Simulation summary

1. hexagonal FeRh2Ni (P-6m2), (11-20) facet, 6.5 Å film: PBEsol (remark: doubtful) surface energy 2.91 J/m²
2. orthorhombic ordered Hf0.5Zr0.5O2 (Pmmn), (010) facet, 3.5 Å film: PET-OMat-S (machine-learned potential) surface energy 0.84 J/m²
3. orthorhombic titanium monoselenide (Pnma), (001) facet, 12.5 Å film: r2SCAN surface energy 1.13 J/m²
4. CoNi (R-3m), (10-10) surface, 5.6 Å film: optB88-vdW surface energy 2.92 J/m²
5. cubic lead chloride (Fm-3m), (110) facet, 12.2 Å film: PBEsol surface energy 0.20 J/m²
6. rutile GeO2 (P42/mnm), (100) surface, 11.0 Å film: LDA surface energy 1.41 J/m²
7. trigonal HgCd2S2Se (P3m1), (11-20) facet, 8.5 Å film: Stillinger-Weber (force field) surface energy 0.77 J/m²
8. L12 Pd3Fe (Pm-3m), (111) facet, 11.0 Å film: PBEsol surface energy 1.79 J/m²
9. cubic molybdenum dioxide (Fd-3m), (001) facet, 6.1 Å film: SevenNet-l3i5 (machine-learned potential) surface energy 0.79 J/m²
10. indium antimonide-I, (110) facet, 11.5 Å film: r²SCAN+rVV10 (remark: doubtful: it includes the strain energy of another functional's geometry) surface energy 0.55 J/m²
11. alpha-MoB2 (P6/mmm), (10-11) surface, 10.2 Å film: LDA (remark: doubtful: it includes the strain energy of another functional's geometry) surface energy 1.56 J/m²
12. ε-AuSn2, (001) facet, 11.8 Å film: PET-OMAD-S (machine-learned potential) surface energy 0.61 J/m²
13. L10 FeNi (P4/mmm), (110) surface, 8.7 Å film: AM05 (remark: doubtful: it includes the strain energy of another functional's geometry) surface energy 3.09 J/m²
14. half-Heusler TiPtGe, (110) facet, 12.5 Å film: PBE (remark: doubtful: it includes the strain energy of another functional's geometry) surface energy 1.93 J/m²
15. monoclinic ordered TiGe0.5Si1.5 (C2), (100) facet, 4.2 Å film: r2SCAN (remark: doubtful: it includes the strain energy of another functional's geometry) surface energy 1.52 J/m²
16. rhombohedral Li3InGa (R3m), (11-20) facet, 4.6 Å film: PBEsol (remark: doubtful: it includes the strain energy of another functional's geometry) surface energy 0.68 J/m²
17. orthorhombic CoFe (Cmmm), (100) facet, 6.9 Å film: WC (remark: doubtful: it includes the strain energy of another functional's geometry) surface energy 3.55 J/m²
18. B3 zinc oxide, (110) facet, 6.4 Å film: PBEsol surface energy 1.04 J/m²
19. L11 NiCu, (10-10) facet, 4.3 Å film: SevenNet-l3i5 (machine-learned potential) surface energy 1.81 J/m²
20. PdNiInSb (Pmn21), (100) surface, 7.3 Å film: r²SCAN+rVV10 (remark: doubtful: it includes the strain energy of another functional's geometry) surface energy 1.30 J/m²
21. alpha-GeTe (R3m), (11-20) surface, 12.7 Å film: LDA surface energy 0.42 J/m²
22. rhombohedral CdNiSe2 (R3m), (11-20) facet, 4.1 Å film: PBEsol (remark: doubtful: it includes the strain energy of another functional's geometry) surface energy 0.35 J/m²
23. Rh (Fm-3m), (311) surface, 17.1 Å film: MEAM (force field) surface energy 2.95 J/m²
24. BaWO4 (I41/amd), (110) surface, 5.7 Å film: PBEsol surface energy 0.38 J/m²